r2SCAN+rVV10 gives TiMoSe3Te (P3m1) (remark: doubtful: it includes the strain energy of another functional's geometry) an energy of formation of -0.82 eV per atom. PBE+rVV10L gives C40 NbSi2 (P6_422) an energy of formation of -0.59 eV per atom. As measured, it has a formation enthalpy of -138.1 kJ/mol (hexagonal, 298 K). DFT (PBE) gives Ti3FeAl2B (Fd-3m) an energy of formation of -0.46 eV per atom. MACE-MPA-0 (machine-learned potential) gives V13Cu3 (P4/mmm) an energy of formation of 0.07 eV per atom.